Computed values

PBE0-D3(BJ)/SMD//B3LYP-D4 with 12 explicit outer waters gives the aqueous half-reaction [MoOF2(OH)2]⁻ + H2O + H⁺ + e⁻ ⇌ [MoF2(OH)3(H2O)]⁻ (remark: the method's mean absolute error on like measurements is 0.19 V) a standard electrode potential relative to the standard hydrogen electrode (SHE) of -0.32 V.